- CdCuGaS3 (space group No. 8): DD-RSH-CAM with spin-orbit coupling calculated difference between the lowest direct and fundamental band gaps (E_dir − Eg) in DD-RSH-CAM 0.00 eV
- Sb4S5 (space group P21): DD-RSH-CAM with spin-orbit coupling calculated difference between the lowest direct and fundamental band gaps (E_dir − Eg) in DD-RSH-CAM 0.12 eV
- Li7O6Ta (space group No. 146): DD-RSH-CAM with spin-orbit coupling calculated difference between the lowest direct and fundamental band gaps (E_dir − Eg) in DD-RSH-CAM 0.21 eV
- wurtzite-stannite Cu2ZnGeS4 (space group Pmn21): DD-RSH-CAM with spin-orbit coupling calculated difference between the lowest direct and fundamental band gaps (E_dir − Eg) in DD-RSH-CAM 0.00 eV
- sulvanite-type copper tantalum telluride: DD-RSH-CAM with spin-orbit coupling calculated difference between the lowest direct and fundamental band gaps (E_dir − Eg) in DD-RSH-CAM 0.68 eV
- Al2O5Sn (space group No. 2): DD-RSH-CAM with spin-orbit coupling calculated difference between the lowest direct and fundamental band gaps (E_dir − Eg) in DD-RSH-CAM 0.00 eV
- ordered Mg0.8Zn0.2O (space group No. 12): DD-RSH-CAM with spin-orbit coupling calculated difference between the lowest direct and fundamental band gaps (E_dir − Eg) in DD-RSH-CAM 0.21 eV
- AlNOZn (space group No. 26): DD-RSH-CAM with spin-orbit coupling calculated difference between the lowest direct and fundamental band gaps (E_dir − Eg) in DD-RSH-CAM 0.48 eV
- stannite-type Cu2SiTe4Zn: DD-RSH-CAM with spin-orbit coupling calculated difference between the lowest direct and fundamental band gaps (E_dir − Eg) in DD-RSH-CAM 0.13 eV
- chalcopyrite CuAlS2 (space group I-42d): DD-RSH-CAM with spin-orbit coupling calculated difference between the lowest direct and fundamental band gaps (E_dir − Eg) in DD-RSH-CAM 0.00 eV
- α-germanium selenide: DD-RSH-CAM with spin-orbit coupling calculated difference between the lowest direct and fundamental band gaps (E_dir − Eg) in DD-RSH-CAM 0.00 eV
- AlBeGaTe4 (space group No. 82): DD-RSH-CAM with spin-orbit coupling calculated difference between the lowest direct and fundamental band gaps (E_dir − Eg) in DD-RSH-CAM 0.62 eV
- AsMgPSi (space group No. 24): DD-RSH-CAM with spin-orbit coupling calculated difference between the lowest direct and fundamental band gaps (E_dir − Eg) in DD-RSH-CAM 0.00 eV
- barium tritelluride (space group No. 113): DD-RSH-CAM with spin-orbit coupling calculated difference between the lowest direct and fundamental band gaps (E_dir − Eg) in DD-RSH-CAM 0.01 eV
- ordered Ga0.75Al0.25N (space group No. 6): DD-RSH-CAM with spin-orbit coupling calculated difference between the lowest direct and fundamental band gaps (E_dir − Eg) in DD-RSH-CAM 0.00 eV
- O7TiV2 (space group No. 205): DD-RSH-CAM calculated difference between the lowest direct and fundamental band gaps (E_dir − Eg) in DD-RSH-CAM 0.01 eV